Computed values

formula  symmetry  system  theory  remark  result  measured
ordered Hf0.5Ti0.5B2  I-4m2  substitutional Ag impurity at the Ti site (AgTi), substituted fraction x = 1/9  r²SCAN  -  length of lattice vector a 3.221 Å; c lattice constant 10.76 Å; average distance from the dopant site to its 12 nearest neighbors 2.483 Å; relative change in mean atomic volume 1.124 %  -
SrCuBi intermetallic  P4/nmm  substitutional La impurity at the Sr site (LaSr), substituted fraction x = 1/8  r²SCAN  -  length of lattice vector a 4.778 Å; c lattice constant 7.138 Å; average distance from the dopant site to its 10 nearest neighbors 3.301 Å; relative change in mean atomic volume -0.350 %  -
Ba3Mg2In7  C2/m  -  r²SCAN  -  length of lattice vector a 11.18 Å; b lattice parameter 6.455 Å; c lattice constant 10.50 Å  -
face-centered cubic Ni  -  -  PBEsol  -  length of lattice vector a 3.464 Å  a = 3.52 Å
Ba2ZnSeO6  Fm-3m  -  r²SCAN  -  length of lattice vector a 7.979 Å; mass per unit volume 6.735 g/cm³; ⟨dNN⟩ 2.068 Å; mean bond length at the Ba site for 12-fold coordination 2.825 Å  -
CoPt2 intermetallic  I41/amd  -  PBEsol  -  length of lattice vector a 3.794 Å; c lattice constant 22.86 Å; mass per unit volume 18.13 g/cm³; ⟨dNN⟩ 2.627 Å; shortest nearest-neighbor distance 2.591 Å  -
SrCuP  P-6m2  Ba substituting for Sr, 1 in 8  r²SCAN  -  length of lattice vector a 4.088 Å; c lattice constant 4.372 Å; average distance from the dopant site to its 12 nearest neighbors 3.251 Å; relative change in mean atomic volume 1.570 %  -
titanium cobalt sulfide (Ti3CoS6)  R-3  -  r²SCAN  -  length of lattice vector a 5.852 Å; c lattice constant 16.70 Å; mass per unit volume 3.972 g/cm³; ⟨dNN⟩ 2.354 Å; shortest nearest-neighbor distance 2.325 Å  -
BaFe2Al9 intermetallic  P6/mmm  substitutional Pt impurity at the Fe site (PtFe), substituted fraction x = 1/4  r²SCAN  -  length of lattice vector a 7.994 Å; c lattice constant 3.979 Å; average distance from the dopant site to its 9 nearest neighbors 2.564 Å; relative change in mean atomic volume 2.115 %  -
La6NiSn2 intermetallic  Fm-3m  substitutional Cu impurity at the Ni site (CuNi), substituted fraction x = 1/4  r²SCAN  -  length of lattice vector a 10.39 Å; average distance from the dopant site to its 6 nearest neighbors 2.727 Å; relative change in mean atomic volume 0.299 %  -
A-site-ordered perovskite YMn3Al4O12  -  substitutional Ge impurity at the Mn site (GeMn), substituted fraction x = 1/6  r²SCAN  not the ground state  length of lattice vector a 7.181 Å; average distance from the dopant site to its 4 nearest neighbors 1.924 Å; relative change in mean atomic volume 0.594 %  -
titanium copper oxide (Ti4Cu2O)  Fd-3m  substitutional Mn impurity at the Cu site (MnCu), substituted fraction x = 1/8  PBEsol  -  length of lattice vector a 11.29 Å; average distance from the dopant site to its 12 nearest neighbors 2.681 Å; relative change in mean atomic volume -0.323 %  -
titanium tantalum nitride (Ti5Ta3N4)  P4mm  substitutional Zr impurity at the Ti site (ZrTi) (site 1 of 5), substituted fraction x = 1/20  r²SCAN  -  length of lattice vector a 3.063 Å; c lattice constant 16.26 Å; mean nearest-neighbor distance dNN of the dopant site 2.408 Å; relative change in mean atomic volume 1.054 %  -
Ni3Cu3Al2 intermetallic  R3m  substitutional Pt impurity at the Cu site (PtCu) (next to 4 Al, 1 Cu and 3 Ni), substituted fraction x = 1/12  r²SCAN  -  length of lattice vector a 4.035 Å; c lattice constant 19.81 Å; average distance from the dopant site to its 8 nearest neighbors 2.526 Å; relative change in mean atomic volume 1.260 %  -
Ba2ZnSi2O7  C2/c  -  HSE06  -  length of lattice vector a 8.451 Å; b lattice parameter 10.75 Å; c lattice constant 8.465 Å; angle β between the conventional lattice vectors a and c 110.9 deg  -
tantalum niobium tin arsenide (Ta2Nb10Sn3As)  Pmmm  substitutional Mg impurity at the Sn site (MgSn) (next to 10 Nb and 2 Ta), substituted fraction x = 1/6  r²SCAN  -  length of lattice vector a 5.232 Å; b lattice parameter 5.282 Å; c lattice constant 10.51 Å; average distance from the dopant site to its 12 nearest neighbors 2.942 Å; relative change in mean atomic volume -0.219 %  -